With r²SCAN+rVV10, we obtain for Cs₂Ag₂CdCl₆ (R3̄m) a volume of 30.1 Å³/atom.
Calculations on TlMnSe2 (R-3m) with r2SCAN yield a volume of 23.9 Å³/atom.